Simulation summary

[r2SCAN+rVV10] trigonal AlSeCl₇ in P3: density = 2.21 g cm⁻³, formation energy with respect to competing phases = 51 meV atom⁻¹, E_coh per atom = 2.80 eV/atom
[r²SCAN] cubic LiVCrH₆ in F-43m: density = 3.58 g cm⁻³, E_coh per atom = 2.69 eV/atom
[r²SCAN] monoclinic Ba₂Pb(BO₃)₂ in C2/m: density = 6.07 g cm⁻³, formation energy with respect to competing phases = 26 meV atom⁻¹, E_coh per atom = 5.94 eV/atom
[DFT-LDA] monoclinic Eu₂Ir₂GaSn₃ in Cm: density = 11.06 g cm⁻³, electronic density of states at the Fermi level N(EF) = 0.99 per eV per atom
[r²SCAN] triclinic BaReO₃Cl₃ in P1: density = 4.31 g cm⁻³, formation energy with respect to competing phases = 29 meV atom⁻¹, E_coh per atom = 4.75 eV/atom
[r²SCAN] tetragonal Ca(ClO₄)₂ (calcium perchlorate) in I-4m2: density = 2.65 g cm⁻³, formation energy with respect to competing phases = 103 meV atom⁻¹, E_coh per atom = 3.16 eV/atom; vs expt.: Ca(ClO4)2 (Pbca): density = 2.65 g/cm³ (298 K)
[r2SCAN+rVV10] tetragonal Ta₃NbS₂ in P4mm: density = 11.46 g cm⁻³, formation energy with respect to competing phases = 25 meV atom⁻¹, E_coh per atom = 7.07 eV/atom, electronic density of states at the Fermi level N(EF) = 0.60 per eV per atom
[r²SCAN] KZnP in P63/mmc: density = 3.10 g cm⁻³, formation energy with respect to competing phases = -106 meV atom⁻¹, E_coh per atom = 2.50 eV/atom
[r²SCAN] hexagonal RbBe₃FeF₉ in P-6: density = 2.93 g cm⁻³, E_coh per atom = 4.95 eV/atom
[r2SCAN+rVV10] hexagonal Mn(OH)Br in P6₃mc: density = 4.37 g cm⁻³, formation energy with respect to competing phases = -4 meV atom⁻¹, E_coh per atom = 3.89 eV/atom
[r2SCAN+U] monoclinic Li₂AlRhO₄ in Cm, spin polarisation off: density = 4.85 g cm⁻³
[GGA-PBE] tetragonal Mn₂Co₄SnSb in I4₁/amd: density = 9.01 g cm⁻³, E_coh per atom = 4.30 eV/atom, electronic density of states at the Fermi level N(EF) = 0.26 per eV per atom
[r²SCAN] hexagonal ThMgAl in P-62m: density = 6.27 g cm⁻³, E_coh per atom = 3.96 eV/atom, electronic density of states at the Fermi level N(EF) = 0.85 per eV per atom
[r²SCAN] tetragonal Cu₃PdO₄ in P4₂/m: density = 7.19 g cm⁻³, E_coh per atom = 4.08 eV/atom, electronic density of states at the Fermi level N(EF) = 0.247 per eV per atom
[r²SCAN] tetragonal Ti₂Re in I4/mmm: density = 9.73 g cm⁻³, E_coh per atom = 5.96 eV/atom
[r2SCAN+U] monoclinic NaVWSbO₈ in P2: density = 6.22 g cm⁻³
[r²SCAN] Nb3Co5B2 in P4/mbm: density = 8.54 g cm⁻³, formation energy with respect to competing phases = 56 meV atom⁻¹, E_coh per atom = 5.84 eV/atom, electronic density of states at the Fermi level N(EF) = 0.57 per eV per atom
[r2SCAN+rVV10] tetragonal Ba₂Mn₃P₂O₂ in I4/mmm: density = 5.36 g cm⁻³, formation energy with respect to competing phases = -1 meV atom⁻¹, E_coh per atom = 4.77 eV/atom, electronic density of states at the Fermi level N(EF) = 0.30 per eV per atom
[r²SCAN] FeV2O6 in P42/mnm: density = 4.76 g cm⁻³, E_coh per atom = 5.71 eV/atom, electronic density of states at the Fermi level N(EF) = 0.413 per eV per atom
[r²SCAN] orthorhombic Bi₄Co₃TcO₁₂ in Pmm2: density = 8.00 g cm⁻³, formation energy with respect to competing phases = 121 meV atom⁻¹, E_coh per atom = 4.44 eV/atom
[r2SCAN+rVV10] hexagonal BaLa₂Be₃Si₃ in P-6m2: density = 4.51 g cm⁻³, formation energy with respect to competing phases = 71 meV atom⁻¹, E_coh per atom = 4.59 eV/atom, electronic density of states at the Fermi level N(EF) = 0.35 per eV per atom
[r²SCAN] Prussian blue analogue CsMnCr(CN)₆: density = 2.09 g cm⁻³, formation energy with respect to competing phases = 244 meV atom⁻¹, E_coh per atom = 5.51 eV/atom
[r2SCAN+U] monoclinic Ba₂NiCoO₆ in C2/m: density = 6.10 g cm⁻³, formation energy with respect to competing phases = 1 meV atom⁻¹
[GGA-PBE] monoclinic CuCr₂S₄ (copper thiochromite) in P2₁/c: density = 4.39 g cm⁻³, formation energy with respect to competing phases = 406 meV atom⁻¹, E_coh per atom = 3.67 eV/atom, electronic density of states at the Fermi level N(EF) = 0.16 per eV per atom